Computed values

When Ru(0001) on TaSi2(0001) (C40 structure) is calculated with r2SCAN+rVV10, the interlayer distance at the interface is 1.99 Å.

When the Ta2O5(111) (B-type pentoxide structure)/Co(0001) interface is calculated with r2SCAN+rVV10, the interlayer distance at the interface is 1.64 Å.

We ran r2SCAN+rVV10 on the YAlO3(100) (orthorhombic perovskite structure)/NiAl(110) interface and found that its interlayer distance at the interface is 1.89 Å.

When the Si-terminated La2SiO5(010) (X1 oxyorthosilicate structure)/Na(110) interface is calculated with r2SCAN+rVV10, the interlayer distance at the interface is 1.70 Å.

We ran r2SCAN+rVV10 on the Ti-terminated PbTiO3(100) (tetragonal perovskite structure)/Ni(001) interface and found that its interlayer distance at the interface is 1.85 Å.

We ran r2SCAN+rVV10 on the Ca-terminated CaSnO3(010) (orthorhombic perovskite structure)/CuAu(101) interface and found that its interlayer distance at the interface is 2.34 Å.

When the La2SiO5(−101) (X1 oxyorthosilicate structure)/NiAl(110) interface is calculated with r2SCAN+rVV10, the interlayer distance at the interface is 1.97 Å.

We ran r2SCAN+rVV10 on the Li2O(111) (antifluorite structure)/Mo(110) interface and found that its interlayer distance at the interface is 2.57 Å.

When the TiO2-terminated BaTiO3(001) (cubic perovskite structure)/Fe(110) interface is calculated with r2SCAN+rVV10, the interlayer distance at the interface is 1.95 Å.

When the NiGe(210) (MnP structure)/V(110) interface is calculated with r2SCAN+rVV10, the interlayer distance at the interface is 1.87 Å.

When the BeAl2O4(101) (olivine structure)/Rh(111) interface is calculated with r2SCAN+rVV10, the interlayer distance at the interface is 1.47 Å.

When the ZnO(10−10) (wurtzite structure)/In(101) interface is calculated with r2SCAN+rVV10, the interlayer distance at the interface is 2.21 Å.

When the MgSiN2(100) (β-NaFeO2 structure)/CoAl(110) interface is calculated with r2SCAN+rVV10, the interlayer distance at the interface is 1.73 Å.

When the La2O3(0001) (A-type sesquioxide structure)/TiN(001) interface is calculated with r2SCAN+rVV10, the interlayer distance at the interface is 2.10 Å.

We ran r2SCAN+rVV10 on the LaScO3(100) (orthorhombic perovskite structure)/Mg(0001) interface and found that its interlayer distance at the interface is 1.65 Å.

We ran r2SCAN+rVV10 on the BaO-terminated BaZrO3(001) (cubic perovskite structure)/W(110) interface (remark: the interface didn't stay intact) and found that its interlayer distance at the interface is 2.39 Å.